Calculated properties

- rhombohedral FeCo2 (space group R3m, #160), neutral vacant Fe site (6-fold site), 24-atom cell: PBEsol+DMFT largest lasting moment of a d shell in the paramagnet 2.489 μB, largest instantaneous moment of a d shell 2.751 μB
- monoclinic FeNb2TeS5 (space group Cm, #8): PBEsol+DMFT largest lasting moment of a d shell in the paramagnet 2.177 μB, largest instantaneous moment of a d shell 2.449 μB
- CaZrIr4Si4 (space group P4/mmm), Pd substituting for Ir, 1 in 12: PBEsol+DMFT largest lasting moment of a d shell in the paramagnet 0.031 μB, largest instantaneous moment of a d shell 0.755 μB
- trigonal CsFeGaF6 (11-20) surface (space group P312, #149), 5.4 Å film: PBEsol+DMFT largest lasting moment of a d shell in the paramagnet 3.919 μB, largest instantaneous moment of a d shell 3.929 μB
- tetragonal LaRuGe3 (space group I4mm, #107): PBEsol+DMFT largest lasting moment of a d shell in the paramagnet 0.062 μB, largest instantaneous moment of a d shell 1.443 μB, mass enhancement of the quasiparticles 1.059
- α-stannous sulfide (space group Pnma, #62), Pd substitutional on Sn, 1 in 16: PBEsol+DMFT largest lasting moment of a d shell in the paramagnet 0.052 μB, largest instantaneous moment of a d shell 0.759 μB
- orthorhombic MgRhCo2C (space group Pmmm, #47), Li substitutional on Mg, 1 in 6: PBEsol+DMFT largest lasting moment of a d shell in the paramagnet 0.595 μB, largest instantaneous moment of a d shell 1.499 μB
- monoclinic In3Ti2SnO6 (space group C2/m, #12): PBEsol+DMFT largest lasting moment of a d shell in the paramagnet 0.552 μB, largest instantaneous moment of a d shell 1.477 μB, mass enhancement of the quasiparticles 1.702